{"compound": "Ge3Si5", "space_group": "Amm2", "system": "+1% biaxial strain in the (100) plane", "method": "Tersoff (force field)", "strain energy [meV atom⁻¹]": 2.478, "avg. in-plane stress (+ = tension) [GPa]": 1.865}
{"compound": "ZnSnO3", "space_group": "C2/m", "method": "PBEsol", "remark": "doubtful", "harmonic average of the effective mass of holes over crystal directions [m₀]": 2.857}
{"compound": "zinc-blende CdSe", "system": "uniaxial [001] strain of +1.5%", "lab value": "unstrained CdSe (zincblende, F-43m): zone-centre TO phonon = 169 cm⁻¹ (300 K)", "method": "PBE", "remark": "without LO-TO splitting", "highest phonon wavenumber at q = 0 (without LO–TO splitting) [cm⁻¹]": 157}
{"compound": "HfWN2", "space_group": "C2/m", "method": "PW91", "remark": "doubtful: it includes the strain energy of another functional's geometry", "formation energy from the elements [eV per atom]": -0.82}
{"compound": "RbKAs2F12", "space_group": "P-1", "method": "PBEsol", "longest center-to-vertex distance in the As coordination polyhedron [Å]": 1.755}
{"compound": "MgSn3O4", "space_group": "P4mm", "method": "HSE06@PBE", "calculated VBM–CBM gap [eV]": 1.88}
{"compound": "SnSi4C3Ge2", "space_group": "R3m", "method": "GFN1-xTB (tight binding)", "DOS within ~0.2 eV of E_F [states/eV per atom]": 0.121}
{"compound": "CoTiCu2", "space_group": "Pmmm", "method": "PBEsol", "magnetic moment [μ_B/atom]": 0.07}
{"compound": "Hf3CoNiSi3", "space_group": "Amm2", "method": "SevenNet-0 (machine-learned potential)", "mean atomic volume [Å3/atom]": 15.3}
{"compound": "Zr3Tl", "space_group": "Pm-3n", "method": "PBEsol", "formation energy from the elements [eV per atom]": -0.19}
{"compound": "CoNiGeSi", "space_group": "P21", "system": "under biaxial strain of -1% in the (100) plane", "method": "MS2", "D(E_F) [states/eV per atom]": 0.459}
{"compound": "ZrTi2VSi4", "space_group": "Pmmm", "method": "PBEsol", "mean atomic volume [Å3/atom]": 14.6}
{"compound": "CoNiSi4", "space_group": "R-3m", "system": "-2% biaxial strain in the (0001) plane", "method": "LDA (VWN)", "DOS within ~0.2 eV of E_F [states/eV per atom]": 0.176}
{"compound": "La3FeAl2O9", "space_group": "P4/mmm", "system": "+2.4% biaxial strain in the (001) plane", "method": "PBEsol", "remark": "doubtful", "largest on-site spin moment [μ_B]": 2.111}
{"compound": "AgCuAl", "space_group": "P3m1", "method": "PBEsol", "a [Å]": 2.810, "cell length c [Å]": 6.408, "mass density [g/cm^3]": 7.518, "mean distance to the closest neighbouring atom [Å]": 2.604}
{"compound": "Zn2AsBr", "space_group": "R3m", "system": "+0.75% [0001]/[1-100] shear strain", "method": "AM05", "strain energy [meV atom⁻¹]": 0.058, "shear stress [GPa]": 0.023}